Computed values

- hexagonal Al$_3$Hf$_5$N [P6$_3$/mcm], interstitial Pd (Pd$_{\mathrm{i}}$): DFT (r2SCAN) binding energy of a single interstitial Pd atom -0.74 eV, ΔV$_{rel}$(Pd_i) 16.9 Å^3, difference in total cell magnetic moment (with minus without one interstitial Pd atom) 0.00 Bohr magnetons
- cubic C$_3$Sc$_4$ [I$\bar{4}$3d], interstitial Pd (Pd$_{\mathrm{i}}$): DFT (r2SCAN) (remark: with the framework broken) binding energy of a single interstitial Pd atom -3.30 eV